Calculated properties

r²SCAN predicts that tetragonal Mg$_{4}$NiPt$_{15}$ (P4/mmm) has a PDOS(E$_{F}$) of nickel 3d orbitals per eV per atom of Ni of 2.03 and a PDOS(E$_{F}$) of platinum 5d orbitals per eV per atom of Pt of 0.87. r²SCAN predicts that monoclinic Co$_{3}$Sn$_{5}$Sb (P2/m) has a PDOS(E$_{F}$) of cobalt 3d orbitals per eV per atom of Co of 0.77, a PDOS(E$_{F}$) of tin 5s orbitals per eV per atom of Sn of 0.034, a PDOS(E$_{F}$) of tin 5p orbitals per eV per atom of Sn of 0.23, a PDOS(E$_{F}$) of antimony 5s orbitals per eV per atom of Sb of 0.039 and a PDOS(E$_{F}$) of antimony 5p orbitals per eV per atom of Sb of 0.30.